With HISS, we obtain for double perovskite OsFeCa₂O₆ (010) (11.0 Å slab) (remark: doubtful: the run may have ended in a false, metastable or unconverged electronic or spin state) an electron affinity of 4.63 eV. With r²SCAN+rVV10, we obtain for Zn₂Pb₃S₂Te₃ (010) (Cm) (8.2 Å slab) an electron affinity of 3.83 eV. Calculations on Zn₃BeS₄ (100) (I-42m) (7.8 Å slab) with r2SCAN yield an electron affinity of 5.10 eV. Calculations on CdAg₂GeSeTe₃ (010) (Cm) (4.4 Å slab) with PBEsol yield an electron affinity of 4.05 eV.